First-principles data

r2SCAN on HSE06 geometries gives N on O's site next to interstitial H in bixbyite In2O3 (Ia-3) (charge +1, spin 1/2, about C1 symmetry, nucleus: In with 5 O at 2.09 to 2.20 Å and 1 N at 2.55 Å, 2.55 Å from the atom with the most spin) (remark: this charge is never the stable one) an e²Qq/h of ¹¹⁵In of -98.6 MHz and an integrated spin magnetization in the atom's Voronoi volume of 0.010 electrons.